Simulation summary

compound, space group, functional, V/N [Å³ per atom]
monoclinic Co1 Fe3 O6, No. 5, r²SCAN+U, 10.8
orthorhombic Hf2 Lu1 Na1 O6, No. 31, r²SCAN+rVV10, 12.2
trigonal Al2 Ce1 Si2, No. 164, r2SCAN meta-GGA, 21.2
hexagonal B2 Fe3 Zr1, No. 191, DFT (PBE), 10.6
orthorhombic Cs1 H1 Pd1, No. 63, r2SCAN meta-GGA, 26.6
cubic Fe3 Pb1, No. 221, r2SCAN meta-GGA, 14.8
rhombohedral Cd2P2Se6 (cadmium phosphorus triselenide), No. 148, r²SCAN+D4, 25.1
orthorhombic CoB2 (cobalt diboride), No. 62, r2SCAN meta-GGA, 8.1
trigonal Ag1 Ir1 P2 Se6, No. 163, r²SCAN+rVV10, 23.1
LiRhSiO4, P4122, r2SCAN meta-GGA, 9.3
tetragonal Be1 Cl4 Li2, No. 121, DFT (PBE), 22.5
monoclinic Br1 Cl1 Cu1, No. 4, r²SCAN+rVV10, 22.4
tetragonal Au2 Ga7 Tb1, No. 139, r2SCAN meta-GGA, 19.0
ScMnCo2, P3m1, r2SCAN meta-GGA, 13.9
NaLaNiWO6, P21, r2SCAN meta-GGA, 11.8
orthorhombic Cu1 Fe1 S1 Se1, No. 35, r2SCAN meta-GGA, 20.2